When VP2O7 (space group Ama2) is calculated with PBE, the formation energy is -1.95 eV per atom.
When BaSnF6 (space group R-3) is calculated with PBE, the formation energy is -3.07 eV per atom.
We ran r2SCAN on La2VReO6 (space group P21/c) and found that its formation energy is -2.88 eV per atom.
We ran r2SCAN on Sc2VMo2C5 (space group P63/mmc) and found that its formation energy is -0.43 eV per atom.
When orthorhombic CaF2 is calculated with HSE06, the formation energy is -4.03 eV per atom. When CaF2 (Fm-3m) is measured, the formation enthalpy is -290.2 kcal/mol (291 K, precipitated).
We ran r2SCAN on Pd8In2Se (space group P4/mmm) and found that its formation energy is -0.45 eV per atom.
When LuCu4Ag (space group F-43m) is calculated with r2SCAN, the formation energy is -0.23 eV per atom.
When TlLaO3 (space group P21/m) is calculated with HSE06, the formation energy is -1.97 eV per atom.
We ran r2SCAN on MgSnN2 (space group P4/mmm) (non-spin-polarized) and found that its formation energy is -0.31 eV per atom.
When Nb3Ni2Si3 (space group Cmcm) (no spin) is calculated with PBE, the formation energy is -0.72 eV per atom.
We ran r2SCAN on PbFe4SbO8 (space group P1) and found that its formation energy is -1.33 eV per atom.
We ran r2SCAN+U on Li5Fe2O7 (space group C2/c) and found that its formation energy is -1.82 eV per atom.